Computed values

Crystal & Functional & Remark & Result \\
\hline
gas-phase reaction cyclo[C(CH2CH3)(SiH3)CHCHCHCH] → cyclo[CH(CH2CH3)CHCHCHCH] + SiH2 & ωB97M-V//PBE0-D3(BJ) & not checked against measurements & ΔH_rxn at 298 K 240.3 kJ mol⁻¹ \\
gas-phase reaction GeH3(NHtBu) → GeH3(NH2) + Me2C=CH2 & r2SCAN-D4//PBE0-D3(BJ) & not checked against measurements & heat of reaction at 298 K (ΔH, negative if exothermic) 61.3 kJ mol⁻¹ \\